DFT results

Formula, Space group, Case, Functional, Remark, DOS within ~0.2 eV of EF [states/eV per atom]
SrAuP, I-4m2, "(100)-oriented surface, t_film = 4.3 Å", HSE06, doubtful, 0.259